DFT results

Crystal, Space group, System, Method, Remark, Surface energy γ [J/m²]
Zn3Mg4(0001) surface, No. 176, film thickness 9.2 Å, hybrid DFT (HSE06), doubtful: it includes the strain energy of another functional's geometry, 0.7
Nb4VSn2, R-3m, "(0001) surface, 13.1 Å film", DFT (LDA), doubtful: it includes the strain energy of another functional's geometry, 2.9